| Compound | Symmetry | Case | Functional | Remark | Result |
|---|---|---|---|---|---|
| Hf3 Ni2 Si3 | Cmcm | r2SCAN-optimized geometry with lattice parameters a < b < c | r2SCAN + spin-orbit coupling | - | Sharvin conductance per unit area through the (001) plane 0.420 ×10¹⁵ S/m²; Sharvin conductance per unit area through the (100) plane 0.310 ×10¹⁵ S/m²; Sharvin conductance per unit area through the (010) plane 0.446 ×10¹⁵ S/m²; Sharvin conductance per unit area through the (110) plane 0.340 ×10¹⁵ S/m²; Sharvin conductance per unit area through the (101) plane 0.326 ×10¹⁵ S/m²; Sharvin conductance per unit area through the (011) plane 0.436 ×10¹⁵ S/m² |
| Sc2RuIn | P4/mmm | - | HSE06 | not checked against measurements | Sharvin conductance per unit area through the (001) plane 0.451 ×10¹⁵ S/m²; Sharvin conductance per unit area through the (100) plane 0.282 ×10¹⁵ S/m²; Sharvin conductance per unit area through the (110) plane 0.322 ×10¹⁵ S/m²; Sharvin conductance per unit area through the (101) plane 0.354 ×10¹⁵ S/m²; Sharvin conductance per unit area through the (111) plane 0.359 ×10¹⁵ S/m²; average Sharvin conductance per unit area over all plane orientations 0.387 ×10¹⁵ S/m² |